{"formula": "an O vacancy with added N near the interface of monoclinic HfO2(001) on amorphous SiO2", "case": "1.5 Å into the monoclinic HfO2 from interface 1", "xc": "TASK", "remark": "one site in one model; the same calculation in HSE06 missed its lab check", "thermodynamic transition level ε(+2/0) referenced to the valence band maximum of monoclinic HfO2 [eV]": 1.38, "thermodynamic transition level ε(0/-1) referenced to the valence band maximum of monoclinic HfO2 [eV]": 1.52}